Simulation summary

We ran HSE06 with spin–orbit coupling on electrons in BaBi2Se4 (Cmcm) and found that its Seebeck coefficient at 900 K (doping 1e+18 per cm³) is -166 μV/K, its Seebeck coefficient at 900 K (doping 1e+19 per cm³) is -204 μV/K and its Seebeck coefficient at 900 K (doping 1e+20 per cm³) is -108 μV/K. When p-type conduction in Ge2PtY (Immm, orthorhombic) is calculated with r2SCAN with spin–orbit coupling (remark: The undoped crystal's own electrons and holes change the coefficient by 10 μV/K or more up to 10²¹ per cm³ at 300 K, up to 10²¹ at 600 K and up to 10²¹ at 900 K, and the second set's often at heavier doping and lower temperature too. Those values hang on the overlap, and on giving electrons and holes the same relaxation time. HSE06 gives these bands no gap), the Seebeck coefficient at 900 K (doping 1e+18 per cm³) is 8 μV/K, the Seebeck coefficient at 900 K (doping 1e+19 per cm³) is 8 μV/K, the Seebeck coefficient at 900 K (doping 1e+20 per cm³) is 9 μV/K and the Seebeck coefficient at 900 K (doping 1e+21 per cm³) is 11 μV/K.